DFT results

We ran r2SCAN+rVV10 on MoO2Cl2 adsorbed on a full inhibitor layer of (dimethylamino)trimethylsilane (bound by SiMe3(NMe2) → SiC4H12N* + CH3*; 0.9 per nm²) on Al2O3 (amorphous, bare surface) (simulation cell cross-section 1.11 nm²) (remark: one patch of a glass that a learned potential made) and found that its nearest-neighbor distance from the molecule's Mo to surface O is 2.08 Å, its nearest-neighbor distance from the molecule's O to surface Al is 1.89 Å, its height of the precursor Mo atom above the topmost heavy atom of the undisturbed layer is -2.1 Å and its net molecular charge in the adsorbed state (Bader partitioning) is -0.51 e.
When MoOF4 adsorbed on a full inhibitor layer of (dimethylamino)trimethylsilane (bound by SiMe3(NMe2) + H* → SiC3H9* + C2H7N; 2.8 per nm²), less one molecule per cell, on amorphous SiO2 with 4.1 OH per nm² (1.45 nm² cell) is calculated with r2SCAN+rVV10 (remark: one patch of a glass that a learned potential made; the slab has a lower form), the nearest-neighbor distance from the molecule's Mo to surface O is 2.41 Å, the height of the precursor Mo atom above the topmost heavy atom of the undisturbed layer is -0.1 Å and the net molecular charge in the adsorbed state (Bader partitioning) is -0.08 e.
We ran r2SCAN+rVV10 on tetrakis(dimethylamido)molybdenum adsorbed on amorphous MoO3 surface bearing 4.1 OH groups per square nanometer, a model of the native oxide on Mo metal (simulation cell cross-section 1.46 nm²) (remark: one patch of a glass that a learned potential made) and found that its nearest-neighbor distance from the molecule's Mo to surface O is 2.00 Å and its net molecular charge in the adsorbed state (Bader partitioning) is 1.54 e.